| Formula | Symmetry | System | Theory | Remark | Result |
|---|---|---|---|---|---|
| La8As3SeS4 | R-3m, No. 166 | - | DFT-r2SCAN | - | plasma frequency 3.8 eV; RMS Fermi speed 0.59 ×10⁶ m/s; Fermi-level density of states g(E_F) summed over spin 0.44 per eV per atom; EPC constant λ 0.30; transport electron-phonon coupling constant 0.35; λ_tr-weighted median phonon energy 14 meV |
| AuInSe2 | I-42m, No. 121 | electrons | HSE06 with spin–orbit coupling | - | maximum PF/τ at 300 K 6.1 ×10¹⁰ W/(m K² s); maximum PF/τ at 600 K 19 ×10¹⁰ W/(m K² s); maximum PF/τ at 900 K 31 ×10¹⁰ W/(m K² s) |
| CaMn(PO4)2 | P-3, No. 147 | - | r2SCAN+U and HSE06 | has imaginary modes | optical dielectric constant 3.78; optical refractive index 1.94; linear birefringence 0.040; sub-bandgap reflectance 0.103; high-frequency polarizability α_∞ 15.4 Å³ per formula unit; highest infrared-active longitudinal optical mode frequency 1189 cm^-1 |
| K2ZnGe2O6 | C222_1, No. 20 | electrons | r2SCAN with spin–orbit coupling | - | absolute Seebeck coefficient S(T = 300 K) at doping level N = 1e+18 cm⁻³ -382 μV K⁻¹; absolute Seebeck coefficient S(T = 300 K) at doping level N = 1e+19 cm⁻³ -194 μV K⁻¹; absolute Seebeck coefficient S(T = 300 K) at doping level N = 1e+20 cm⁻³ -58 μV K⁻¹ |
| AlVMoO7 | Pnma, No. 62 | calculated at 300 K | DFT-r2SCAN | - | median speed of the phonons responsible for heat conduction along the hardest heat-flow direction 1.5 km/s; τ_median of heat carriers along the axis of smallest κ 3.3 ps |
| W2CoB2 | Immm, No. 71 | - | DFT-r2SCAN | - | vibrational free energy at 50 K 64 meV per atom; vibrational free energy at 100 K 62 meV per atom; vibrational free energy at 200 K 53 meV per atom; vibrational free energy at 298 K 36 meV per atom; vibrational free energy at 600 K -53 meV per atom; vibrational free energy at 1000 K -226 meV per atom |
| InGa2N3 | Cc | electrons | HSE06 with spin–orbit coupling | - | absolute Seebeck coefficient S(T = 900 K) at doping level N = 1e+18 cm⁻³ -400 μV K⁻¹; absolute Seebeck coefficient S(T = 900 K) at doping level N = 1e+19 cm⁻³ -211 μV K⁻¹; absolute Seebeck coefficient S(T = 900 K) at doping level N = 1e+20 cm⁻³ -74 μV K⁻¹ |
| RbNdO2 | R-3m, No. 166 | - | DFT-r2SCAN | - | heat capacity per unit mass at constant volume and 298 K 0.340 J/(g K) |
| arsenopyrite-type RuSbTe | - | - | r2SCAN with spin–orbit coupling | The undoped crystal's own electrons and holes change the coefficient by 10 μV/K or more up to 10¹⁸ per cm³ at 600 K and up to 10¹⁹ at 900 K, and the second set's often at heavier doping and lower temperature too. Those values hang on the gap, and on giving electrons and holes the same relaxation time. r2SCAN usually makes a gap too narrow. HSE06 gives these bands a gap of 1.05 eV | n_i(600 K) 3e+17 cm^-3; n_i(900 K) 5.9e+18 cm^-3 |
| Ca2Si5N8 | Cc, No. 9 | - | DFT-r2SCAN | - | root-mean-square displacement of Ca along one axis at 0 K 0.050 angstrom; root-mean-square displacement of Si along one axis at 0 K 0.039 angstrom; root-mean-square displacement of N along one axis at 0 K 0.052 angstrom |
| NiAlCrO4 | P4_1, No. 76 | - | r2SCAN+U | - | avg. on-site spring constant k of Ni 197 N/m; avg. on-site spring constant k of Al 315 N/m; avg. on-site spring constant k of Cr 408 N/m; avg. on-site spring constant k of O 257 N/m |
| ZrCoBi | F-43m, No. 216 | - | DFT-r2SCAN | - | stiffness matrix element C11 260 GPa; stiffness matrix element C12 66.3 GPa; stiffness matrix element C44 56.3 GPa |